formula; space group; functional; result
trigonal ZnCoSnF6; P312; hybrid DFT (HSE06); "calculated direct band gap 4.70 eV; calculated electronic band gap E_g with SOC included 4.52 eV"
triclinic Ca2FeNpO6; P-1; hybrid DFT (HSE06); calculated direct band gap 2.25 eV
monoclinic La6AsTe5; C2/m; r2SCAN+rVV10; volume 33.0 Å^3/atom
orthorhombic LiBi3O4I2; Amm2; DFT (r2SCAN); "hole eff. mass (b direction) 0.56 mₑ; hole effective mass along the a axis 0.67 mₑ"
triclinic C28H16Cu2FeN12; P-1; r2SCAN+rVV10; "Fe 3d PDOS per atom integrated over occupied states 6.5; Fe 3d-band center vs. VBM (occupied states) -1.23 eV; Cu 3d PDOS per atom integrated over occupied states 9.6; Cu 3d-band center vs. VBM (occupied states) -1.68 eV; C 2p PDOS per atom integrated over occupied states 2.5; C 2p-band center vs. VBM (occupied states) -5.94 eV"
tetragonal Hf3Pt12Sn; P4/mmm; DFT (r2SCAN); "interband contribution to ε_2 at 3 eV 26; interband contribution to ε_2 at 5 eV 10"
rhombohedral Sr6PdAu; R-3; DFT (r2SCAN); volume 44.8 Å^3/atom
NbV2; P63/mmc; DFT (r2SCAN); interband ε_2 averaged over 800–2500 nm 52